Simulation summary

amorphous SiO2 with 4.1 OH per nm², reaction O-H* + Ru(cymene)(chd) → O-Ru(cymene)(chd·H)* (Ru(cymene)(chd) = (1,3-cyclohexadiene)(p-cymene)ruthenium), 1.45 nm² cell, gas at 10 Pa; transition-state theory on ωB97M-V//r2SCAN+rVV10 (remark: r2SCAN+rVV10 missed its lab check on sticking probabilities; a lower path may exist; one patch of a glass that a learned potential made; the product can fall back, so it assumes a further step that takes 1 s; the saddle may be that of another motion; the slab has a lower form); log10 of the net rate per site in s⁻¹, ignoring competing reactions (150 °C): -2.7; log10 of the net rate per site in s⁻¹, ignoring competing reactions (250 °C): -4.9; log10 of the net rate per site in s⁻¹, ignoring competing reactions (350 °C): -6.7; log10 of the net rate per site in s⁻¹, ignoring competing reactions (450 °C): -8.0